We ran ωB97M(2)//PBE0-D3(BJ) on the gas-phase reaction Ti(NEt2)4 + HF → TiF(NEt2)3 + HNEt2 (remark: not checked against measurements; the reactants first form a complex; the barrier from the reactants' complex may be much higher) and found that its HTS − ΣH(separated reactants) at 298 K, one step is -43.9 kJ mol⁻¹. We ran r2SCAN-D4//ωB97X-D3(BJ) on the gas-phase insertion GeH4 + SiCl2 → GeH3SiHCl2 (remark: the same calculation in ωB97M-V missed its lab check on activation energies) and found that its activation enthalpy ΔH‡ at 298 K for the singlet pathway from isolated reactants is 61.4 kJ mol⁻¹. When the gas-phase reaction cyclo[C(CH2CH3)CH2CH2CH2CH2CH] → cyclo[C(CH2CH3)CHCH2CH2CHCH] + H2 is calculated with RPBE//PBE0-D3(BJ) (remark: the same calculation in ωB97M-V missed its lab check on main-group barriers), the single-step activation enthalpy at 298 K is 223.5 kJ mol⁻¹. We ran r2SCAN-D4//PBE0-D3(BJ) on the gas-phase reaction V(NiPr2)4 → VH(NiPr2)3 + iPrN=CMe2 (remark: not checked against measurements) and found that its single-step enthalpy barrier at 298 K is 190.8 kJ mol⁻¹.